{"compound": "lone Ge ad-atom on Cu(110)", "method": "PBEsol", "remark": "the same calculation in r2SCAN+rVV10 missed its lab check on barriers", "lowest-barrier direction's hop activation energy [eV]": 0.305, "second-lowest directional hopping barrier for surface diffusion [eV]": 1.404, "E_exch, barrier for swapping with a top-layer atom [eV]": 0.382}